* Ge(100)-(2×1):Cl with one Cl on each dimer atom, etch step Cl2(g) → Cl (held as an anion, near the surface but with no covalent bond to it) + Cl (on the site's own Ge and its neighbour Ge), with the surface's Ge-Ge parted (the first reaction of Cl2 near the Ge-Ge back bond of (*Ge)2(*GeCl)GeCl), A = 1.28 nm² per surface cell: HSE06-D3(BJ)//r2SCAN+rVV10 (remark: not checked against measurements) adsorption energy before reaction (negative if bound) -0.20 eV, reaction energy (from the separated reactants to the product) 0.08 eV
* uncovered (0001) face of alpha-phase Al₂O₃, reaction CCTBA → CO* + C11H10Co2O5* (dissociative adsorption), lateral cell area of 1.37 nm²: HSE06-D3(BJ)//r2SCAN+rVV10 (remark: not checked against measurements; a more strongly bound state lies off this path) adsorption energy before reaction (negative if bound) -1.66 eV
* Si(111), with one H on each top Si atom, etch step (*Si)GeHF2 + HF(g) → *SiH + GeHF3(g) (HF breaking the last Ge-Si back bond), 1.15 nm² cell: HSE06-D3(BJ)//r2SCAN+rVV10 with a CCSD(T) cluster correction (remark: not checked against measurements) adsorption energy before reaction (negative if bound) -0.30 eV, reaction energy (from the separated reactants to the separated products) -0.06 eV, reaction energy (from the separated reactants to the adsorbed products, before desorption) -0.24 eV, desorption energy of the gaseous product 0.18 eV
* β-Si₃N₄(0001) surface with 6.0 NH₂/nm² and 6.0 NH/nm², reaction N-H* + SiMe(NMe2)3 → N-SiMe(NMe2)2* + HNMe2 (first ligand exchange), lateral cell area of 1.50 nm²: HSE06-D3(BJ)//r2SCAN+rVV10 (remark: not checked against measurements) adsorption energy before reaction (negative if bound) -0.71 eV, reaction energy (from the separated reactants to the separated products) -0.52 eV, reaction energy (from the separated reactants to the adsorbed products, before desorption) -0.88 eV, desorption energy of the gaseous product 0.36 eV